DFT results

| formula | space group | system | method | remark | result |
|---|---|---|---|---|---|
| neutral Si–O bond hydrolysis in Si(OH)F2–OSiH3 (SiO2 cluster model) in water | - | 3 further explicit waters, in pure water, associative path | ωB97M-V/C-PCM//B3LYP-D4 | this method missed its lab check | Δ‡G at 25 °C (greatest increase from the reactants or any preceding local minimum) 45.1 kJ/mol; log₁₀(k_TST/s⁻¹) per bond (pure H₂O, 25 °C) 4.9 |
| IGZO (InGaZnO4) | No. 10 | substitutional aluminum on the zinc site paired with an indium monovacancy, Ga and Zn ordered in rows, charge -2, on the In site with 6 O at 2.15 to 2.21 Å, atom: Al with 4 O at 1.75 to 1.83 Å, part of the defect | DFT-r2SCAN | - | QTAIM atomic charge of Al in the ground state 2.49 e |
| L12 scandium trialuminide | No. 221 | substitutional silicon on the scandium site | DFT-PBEsol | not checked against measurements | minimum principal component of the elastic dipole tensor (positive = expansive) -0.5 eV; second-largest principal component of the elastic dipole tensor (positive if the defect expands the lattice) -0.4 eV; largest principal value of the elastic dipole tensor (positive for lattice expansion) -0.4 eV |
| Mo solute at the (10-13)[1-210] STGB in hcp Ru | - | 1.5 solute atoms per nm² | DFT-PBEsol | the same calculation in r2SCAN missed its lab check | segregation energy at the most stable site, relative to the most stable site in bulk Ru (negative = bound) -0.28 eV |
| the gas-phase reaction CaCp2 → CaCp + Cp | - | - | a collision-limit estimate on ωB97M(2)//PBE0-D3(BJ) | not checked against measurements | log₁₀ of the upper-bound high-pressure-limit rate coefficient in s⁻¹ at 200 °C -23.3; log₁₀ of the upper-bound high-pressure-limit rate coefficient in s⁻¹ at 300 °C -15.8; log₁₀ of the upper-bound high-pressure-limit rate coefficient in s⁻¹ at 400 °C -10.6 |
| isolated system of one neutral carbon atom and one neutral neon atom | - | lowest electronic state found, spin-unrestricted | scalar-relativistic r2SCAN | - | excess of α over β electrons at an interatomic distance of 0.35 Å 2; excess of α over β electrons at an interatomic distance of 0.4 Å 2; excess of α over β electrons at an interatomic distance of 0.45 Å 2; excess of α over β electrons at an interatomic distance of 0.5 Å 2; excess of α over β electrons at an interatomic distance of 0.6 Å 2; excess of α over β electrons at an interatomic distance of 0.7 Å 2 |
| (bis(trimethylsilyl)amido)diethylindium adsorbed on bare Cu(111) | - | coverage 0.67 per nm², intact | r2SCAN+rVV10 | this method missed its lab check | adsorption energy (negative if bound) -1.77 eV |
| antipolar orthorhombic HfO2 (space group Pbca) in which aluminum substitutes for 6.25% of the cations and fluorine for 3.12% of the anions | - | stress-free, one quasi-random Hf30Al2O62F2 cell | r2SCAN+rVV10 | not checked against measurements | E − E_Pca2_1 -3.6 meV per formula unit |